First-principles data

Formula, System, Functional, Remark, Result
dissociation of adsorbed CN into C and N adatoms on Ru(0001) at an initial N coverage of 5.9 nm⁻², cell cross-section 1.02 nm^2, rev-vdW-DF2, this method missed its lab check on clean surfaces' barriers, E_a from the adsorbed reactant 2.28 eV; reverse barrier referenced to the products adsorbed separately 1.77 eV; ΔE_TS relative to the clean surface (gas-phase reference for both) 1.57 eV
CHCHC* dissociation into CHC* and CH* on Mo(321), -, rev-vdW-DF2, this method missed its lab check, E_a from the adsorbed reactant 0.89 eV